Computed values

Compound, Space group, Method, Remark, net magnetic moment μ [μB per atom]
CuFeCl4, "P-42c, tetragonal", r2SCAN+rVV10, -, 0.00
Hg5Ga2Ge2Se11, "P1, triclinic", r²SCAN, -, 0.00
Tm2PtGe6, "Amm2, orthorhombic", r²SCAN, 4f moments left out, 0.00
Rb2ZnCo2S4, "P4_2/nnm, tetragonal", r²SCAN, -, 0.00
ordered Hf0.75Ti0.25, "R3m, rhombohedral", r²SCAN, -, 0.00
Cs2CaBr4, I4/mmm, r²SCAN, -, 0.00
NiAsSe, "P2_13, cubic", r²SCAN, -, 0.00
Mg3V2O5, "C2/m, monoclinic", r2SCAN+U, -, 0.00
TiCl3, "Immm, orthorhombic", r2SCAN+rVV10, -, 0.25
Cs3Ta2Te6, Cm, r²SCAN, -, 0.00
TiVAl6, "P4/mmm, tetragonal", r²SCAN, -, 0.00
Li2Co3TeO8, "C2/m, monoclinic", r2SCAN+U, -, 0.21
ScRe5B3, "Fmmm, orthorhombic", r²SCAN, -, 0.00
Lu3O4Br, Cmcm, GGA-PBE, -, 0.00
Ba3FeSbO7, "I4mm, tetragonal", r2SCAN+U, -, 0.00
RbInCrF4, Cccm, r2SCAN+U, -, 0.00
Cs2In3Br9, "P-3m1, trigonal", r2SCAN+rVV10, -, 0.00
KCu5S3, Pmma, r2SCAN+rVV10, -, 0.00
Tl4CaTe3, "I4/mcm, tetragonal", r2SCAN+rVV10, -, 0.00
NaSrTc2O6, "I-42m, tetragonal", r²SCAN, -, 0.00
ReNF, I4/m, GGA-PBE, -, 0.00
Mn3Fe2F12, R-3, r2SCAN+U, -, 0.29
Li3SbS4, "I-42m, tetragonal", r²SCAN, -, 0.00
Na2Tl3MnS4, "P1, triclinic", r²SCAN, -, 0.00